First-principles data

* bare wurtzite ZnO(10-10), surface Zn atom (bonded to 3 O, and to O of the adsorbate; 0.1 Å above the adsorbate-free surface's top heavy atom; one of 2 alike) beside the adsorbed product of the step MoO2Cl* → MoO2* + Cl* (earlier: MoO2Cl2 dissociates at its bond to Cl), coverage 0.75 per nm²: r2SCAN ΔSCF on r2SCAN+rVV10 geometries (remark: its lab check passed, but had no case like this; its calibration, in a metal, may not carry over; the product may have lower forms) Zn 2p3/2 core-electron binding energy (CEBE) from the adsorbate-free substrate's vacuum level on a scale anchored to one measured line 1026.03 eV
* pristine am-InGaZnO₄ surface, surface Zn atom (bonded to 3 O, and to Cl of the adsorbate; 1.6 Å below the adsorbate-free surface's top heavy atom) beside intact adsorbed AlMe2Cl, coverage 0.86 × 10¹⁴ cm⁻²: HSE06 ΔSCF on r2SCAN+rVV10 geometries (remark: its lab check passed, but had no case like this; one small patch, and a learned potential made the glass; its calibration, in a metal, may not carry over; at best metastable, as a reacted form is lower) Zn 2p3/2 core-electron binding energy (CEBE) from the adsorbate-free substrate's vacuum level on a scale anchored to one measured line 1027.65 eV